Q: What does DFT (LDA) give for an isolated sheet of Ga₂AlSe₂S?
A: The enthalpy of mixing from the two-dimensional end members Ga₃Se₂S and Al₃Se₂S of the same structure type is -2.614 meV per atom.

Task: estimate the PBE0 result for HfSeS (Cm, no. 8) (remark: doubtful: the step to a band edge, which was taken from another method's bands, may not hold here).
Answer: computed largest energy gap near the Fermi level 1.961 eV and computed gap between the highest occupied and lowest unoccupied levels 1.961 eV

Q: What does DFT-r2SCAN give for Ir on the Pt site (next to 1 Al, 3 P and 4 Ti) in AlPt₂Ti₂P (R3m, no. 160) (1 in 8)?
A: The computed gap between the highest occupied and lowest unoccupied levels is 0.000 eV.

Q: What does revPBE+D3 give for Sn substituting for Sb in AlSb (F-43m) (1 in 16) (remark: doubtful: it includes the strain energy of another functional's geometry)?
A: The substitutional energy is 1.0 eV.

Q: What does DFT-PBEsol give for Ta on the Ti site in TiCuNa₂S₄ (P6̄m2, no. 187) (1 in 4)?
A: The a is 4.018 Å, the c is 11.67 Å, the average distance from the dopant site to its 5 nearest neighbors is 2.335 Å and the change in average atomic volume is 0.385 %.

Measurements on AlP (F-43m) find a Debye temperature of 687 K (300 K).
Q: What does DFT-PBE give for zinc-blende AlP (F-43m)?
A: The longitudinal acoustic velocity (polycrystalline average) is 7.947 km/s, the speed of sound (shear waves, polycrystal) is 4.514 km/s and the Debye temperature ΘD from the average sound velocity is 542.2 K.

Task: estimate the DFT-PBE result for a neutral missing P atom in wurtzite InP (36-atom cell, In-rich) (remark: doubtful).
Answer: formation energy 1.9 eV

Task: estimate the SevenNet-0+D3(BJ) (machine-learned potential) result for Al₄In₄ScY₃N₁₂ (P3m1, no. 156).
Answer: incompressibility 178 GPa

Task: estimate the PET-OMAD-S (machine-learned potential) result for ordered Bi₂Zn₀.₅Cd₀.₅S₄ (I4̄, no. 82).
Answer: G_VRH 19.57 GPa, E_VRH 52.07 GPa, highest zone-center phonon frequency of the computed cell 302.1 1/cm, mixing enthalpy with respect to I4̄2d Bi₂CdS₄ and I4̄2d Bi₂ZnS₄ 3.599 meV per atom, VRH Poisson's ratio 0.330 and longitudinal acoustic velocity (polycrystalline average) 3.621 km/s

Q: What does DFT-r2SCAN give for the (100) surface of ThNi2P2 (P4/nmm) (8.1 Å film)?
A: The E_surf is 1.2 J m-2.

Q: What does DFT-PBE give for an isolated sheet of ordered InTe₀.₇₅S₀.₂₅ (remark: doubtful)?
A: The electron affinity is 3.8 eV.

Q: What does DFT (LDA) give for a sheet of SnGeSb4Te8 (P2/m) (1 layer)?
A: The ionization potential is 4.8 eV.